amorphous Si3N4 surface with 4.3 NH2 and 4.3 NH groups per nm² after MoOF4 reacts with N-H* to form N-MoOF3* and release HF, reaction MoOF3* + H2 → MoHOF2* + HF, 1.16 nm² cell | rev-vdW-DF2//r2SCAN+rVV10 (remark: not checked against measurements; its edge-sharing tetrahedra may be unusually reactive; one patch of a glass that a learned potential made; the slab has a lower form) | reaction energy (from the separated reactants to the adsorbed products): 0.70 eV | reaction energy (from the separated reactants to the separated products): 1.18 eV | desorption energy of the gaseous product: 0.48 eV
fluorinated (0001)-oriented alpha-phase Al2O3, fluorine areal density 15.3×10¹⁴ cm⁻², reaction Al* + 3 F* + DME(g) → Al vacancy + AlF3(DME)(g) (DME = 1,2-dimethoxyethane) at a top Al atom (originally bonded to 3 O and 3 F), 1.37 nm² cell | ωB97M-V//r2SCAN+rVV10 (remark: not checked against measurements) | overall reaction energy per atom removed: 2.96 eV